DFT results

The (010) surface of Al6As4SbP [Cm] (6.1 Å film) was studied in DFT (LDA), where its ionization potential equals 5.2 eV.
ZnCd3Te4 [P-43m] was studied in DFT (PBEsol), where its V/N equals 32 Å3/atom.
Within DFT (r2SCAN), Hf5AlN8 [I-4m2] (far pair) (remark: doubtful) is found to have a total magnetization of the cell of 1.975 μB.
Within DFT (LDA), FeCoNi₂ (110) [Pmmm] (8.0 Å thin film) is found to have a DOS within ~0.2 eV of EF of 0.970 states/eV per atom, a spin polarization ratio near the Fermi energy of -61.88 % and a largest atomic spin magnetic moment of 2.726 μB.
Within DFT (PBE), ZrTiSi₄ (010) [Amm2] (3.6 Å thin film) is found to have a DOS within ~0.2 eV of EF of 0.981 states/eV per atom.
Within DFT (PBE), AlInN₂ [Cm] is found to have an average nearest-neighbor distance around In (CN = 4) of 2.177 Å and an average nearest-neighbor distance around Al (CN = 4) of 1.918 Å.
Within DFT (r2SCAN), the Ag_Ti defect in HfTiB₄ [P6/mmm] (1 in every 4 substituted) is found to have an energy of substitution of 6.7 eV.
Within DFT (PBEsol), Ti₃CN₂ [Immm] is found to have a V/N of 9 Å3/atom.
Within rev-vdW-DF2, a two-dimensional (2D) nanosheet of alpha-argentic fluoride (4 monolayers) is found to have a DOS within ~0.2 eV of EF of 0.597 states/eV per atom.
A sheet of SnGeSb4Te8 [C2/m] (1 layer) was studied in rev-vdW-DF2, where its EA equals 4.4 eV.
Within PBE+D3, the neutral V_Cl defect (3-fold site) in barium dichloride (BaCl₂) [Pnma] (cell size N_atoms = 24) is found to have a total magnetization of the cell of 1 μB and a largest atomic spin magnetic moment of 0.179 μB.
The Ge_In defect (site 1 of 4) in In₄AlSb₅ [Cm] (1 in every 12 substituted) was studied in DFT (r2SCAN) (remark: doubtful), where its energy of substitution equals 1.2 eV.
lead zirconate titanate 50/50 (Pb₂ZrTiO₆) [P4mm] was studied in HSEsol, where its theoretical Eg equals 2.9 eV.
The Au_Zn defect in Mg₂ZnO₃ [P3̄m1] (1 in every 4 substituted) was studied in rSCAN, where its total magnetization of the cell equals 1 μB and its largest atomic spin magnetic moment equals 0.519 μB.
Within DFT (r2SCAN), the Mn_Mo defect in NbMoN₂ [P6̄m2] (1 in every 9 substituted) is found to have an energy of substitution of -1.8 eV.
A sheet of As4P3I3 [Cm] (1 layer) was studied in HSEsol, where its theoretical Eg equals 0.7 eV.